Calculated properties

HSE06 on r²SCAN geometries predicts that an O atom (bonded to 1 Ga and 3 Zn; to 1 Ga and 2 Zn without the defect; 3.75 Å from the defect) at an O vacancy (charge +2; the missing O was bonded to 1 In, 1 Ga and 1 Zn; nearest metals Zn at 2.2 Å, Ga at 2.5 Å, In at 2.7 Å, Ga at 3.2 Å and In at 3.4 Å) in melt-quenched amorphous InGaZnO₄ (quench rate 3 K/ps) (remark: such values missed their lab check; a learned potential made the glass) has a ¹⁷O quadrupolar coupling constant C_Q of 4.56 MHz.